a Si adatom on Os(0001) was studied in RPBE (remark: not checked against measurements), where its atomic adsorption energy with respect to the isolated atom (negative means binding) equals -5.198 eV.
Within DFT-PBEsol, a C adatom on Rh(100) (remark: not checked against measurements) is found to have an atomic adsorption energy with respect to the isolated atom (negative means binding) of -8.840 eV.
Within rev-vdW-DF2, an isolated Ti adatom on single-layer WS₂ (remark: the same calculation in r2SCAN+rVV10 missed its lab check on metal adatoms; a closer site of lower spin may have been missed; the adatom is metastable, as it's lower once it enters or rearranges the surface) is found to have an atomic adsorption energy with respect to the isolated atom (negative means binding) of -2.176 eV.
Ga/GaAs(110) (single adatom, bare surface) was studied in rev-vdW-DF2 (remark: the same calculation in r2SCAN+rVV10 missed its lab check on metal adatoms), where its atomic adsorption energy with respect to the isolated atom (negative means binding) equals -1.931 eV.
a single Re adatom on bare β-Mo2N(001) was studied in rev-vdW-DF2 (remark: the same calculation in r2SCAN+rVV10 missed its lab check on metal adatoms; the adatom is metastable, as it's lower once it enters or rearranges the surface; functionals disagree on its spin), where its atomic adsorption energy with respect to the isolated atom (negative means binding) equals -5.447 eV.
a single Ag adatom on bare WC(0001), ending in W was studied in r²SCAN+rVV10 (remark: this method missed its lab check on metal adatoms), where its atomic adsorption energy with respect to the isolated atom (negative means binding) equals -3.107 eV.
Within r²SCAN+rVV10, Re on 1L 1T-SnS₂ (one adsorbed atom) (remark: this method missed its lab check on metal adatoms; a lower site may have been missed; the adatom is metastable, as it's lower once it enters or rearranges the surface; may depend on the cell and k-mesh) is found to have an atomic adsorption energy with respect to the isolated atom (negative means binding) of -4.732 eV.
a Nb adatom on Ru(101̄0) was studied in RPBE (remark: the same calculation in r2SCAN+rVV10 missed its lab check on metal adatoms; the program warned about an electronic state; the slab's magnetism may be an artefact), where its atomic adsorption energy with respect to the isolated atom (negative means binding) equals -6.603 eV.
a single Pt adatom on Au(111) under 1.5% of biaxial compression was studied in DFT-PBEsol (remark: the same calculation in r2SCAN+rVV10 missed its lab check on metal adatoms), where its atomic adsorption energy with respect to the isolated atom (negative means binding) equals -4.296 eV.
an Y adatom on Al(111) was studied in r²SCAN+rVV10 (remark: this method missed its lab check on metal adatoms), where its atomic adsorption energy with respect to the isolated atom (negative means binding) equals -3.720 eV.
a single Sb adatom on monolayer 1T-ZrS2 was studied in rev-vdW-DF2 (remark: not checked against measurements), where its atomic adsorption energy with respect to the isolated atom (negative means binding) equals -1.166 eV.
a single Fe adatom on 1L h-BN was studied in rev-vdW-DF2 (remark: the same calculation in r2SCAN+rVV10 missed its lab check on metal adatoms; a closer site of lower spin may have been missed), where its atomic adsorption energy with respect to the isolated atom (negative means binding) equals -0.299 eV.
Within DFT-PBEsol, a single Ag adatom on 3%-biaxially-tensile-strained graphene (remark: the same calculation in r2SCAN+rVV10 missed its lab check on metal adatoms) is found to have an atomic adsorption energy with respect to the isolated atom (negative means binding) of -0.162 eV.
Within RPBE, a Co adatom on Re(0001) (remark: the same calculation in r2SCAN+rVV10 missed its lab check on metal adatoms) is found to have an atomic adsorption energy with respect to the isolated atom (negative means binding) of -3.670 eV.
Within RPBE, a single Co adatom on one layer of pseudomorphic Pt on Ir(111) (remark: the same calculation in r2SCAN+rVV10 missed its lab check on metal adatoms; the added element's arrangement is assumed) is found to have an atomic adsorption energy with respect to the isolated atom (negative means binding) of -2.896 eV.
Within RPBE, a single Nb atom adsorbed on clean orthorhombic NiSi(010) (Pnma axes, b shortest) (remark: the same calculation in r2SCAN+rVV10 missed its lab check on metal adatoms; the thin slab distorts; the surface is metastable, as it has a lower form) is found to have an atomic adsorption energy with respect to the isolated atom (negative means binding) of -6.165 eV.
a single Ni adatom on Si(100)-(2×1), with one OH and one H on each dimer, and every OH on the same side of the row was studied in r²SCAN+rVV10 (remark: this method missed its lab check on metal adatoms; it lies within the top layers, so is no ordinary adatom), where its atomic adsorption energy with respect to the isolated atom (negative means binding) equals -4.270 eV.
Within HSE06+D3(BJ)//r²SCAN+rVV10, a single Sn adatom on bare MgO(100) (remark: the same calculation in r2SCAN+rVV10 missed its lab check on metal adatoms; D3's coefficients switch near this geometry) is found to have an atomic adsorption energy with respect to the isolated atom (negative means binding) of -1.568 eV.
Within r²SCAN+rVV10, an individual Mg adatom on the TiN(111) slab whose next-layer N sites are saturated with adsorbed NH (remark: this method missed its lab check on metal adatoms; an idealized termination) is found to have an atomic adsorption energy with respect to the isolated atom (negative means binding) of -1.668 eV.
a Mn adatom on Pt(111) was studied in DFT-PBEsol (remark: the same calculation in r2SCAN+rVV10 missed its lab check on metal adatoms), where its atomic adsorption energy with respect to the isolated atom (negative means binding) equals -4.365 eV.
a Co adatom on Zr(0001) was studied in DFT-PBEsol (remark: the same calculation in r2SCAN+rVV10 missed its lab check on metal adatoms; the adatom is metastable, as it's lower once it enters or rearranges the surface; functionals disagree on its spin), where its atomic adsorption energy with respect to the isolated atom (negative means binding) equals -5.549 eV.
Within DFT-PBEsol, a single Co adatom on Ta(110) with Ge in a quarter of its top layer (remark: the same calculation in r2SCAN+rVV10 missed its lab check on metal adatoms; the adatom is metastable, as it's lower once it enters or rearranges the surface; the clean slab's structure differs between functionals; the added element's arrangement is assumed) is found to have an atomic adsorption energy with respect to the isolated atom (negative means binding) of -5.532 eV.
a single H adatom on V(110) was studied in RPBE (remark: not checked against measurements; the slab's magnetism may be an artefact), where its atomic adsorption energy with respect to the isolated atom (negative means binding) equals -3.187 eV.
Within r²SCAN+rVV10, a single Mn adatom on bare RuAl(110) (remark: this method missed its lab check on metal adatoms; the program warned about an electronic state; the slab's magnetism may be an artefact) is found to have an atomic adsorption energy with respect to the isolated atom (negative means binding) of -3.493 eV.